Calculations on the Wulff shape of monoclinic (P21/c) ZrO2 (with water at a chemical potential of -1.5 eV from a free molecule's energy at 0 K, built from the faces (-101), (-111), (001), (010), (011), (100), (101), (110), (111)) with r²SCAN+rVV10 (remark: not checked against measurements) yield a (001) facet area fraction of 10 %.